Simulation summary

r2SCAN+rVV10 run on a-Zr₂Al₂O₇, reaction Zr-O + NH3 → Zr-NH2 + H-O of one molecule with one Zr-O bond, reacting Zr–O bond of 2.17 Å, one selected for a low-lying TS, attacked Zr 7-fold coordinated by O, leaving O with 1 Al and 2 Zr neighbours at 99° and 138° to the bond, product state (remark: a learned potential made the glass; other bonds change too; the attacked bond doesn't fully break) finished: distance of the departing oxygen atom from the attacked zirconium atom = 2.45 Å, interatomic distance from the attacked Zr center to the N of the reacting molecule = 2.38 Å, distance between the N of the molecule and the transferred H = 2.46 Å, distance between the leaving O and the transferred H = 0.98 Å